Calculated properties

* gas-phase reaction ZnMeCl → ZnMe + Cl: PBE0-D3(BJ) initial-state Zn-Cl bond length for the ligand that is lost 2.090 Å, total Mayer-Wiberg bond order to the leaving ligand 0.42, inverse compliance constant of the breaking bond 245 N/m, net Bader charge on the leaving group in the reactant -0.61 e, electronic dissociation energy to frozen fragments 462 kJ/mol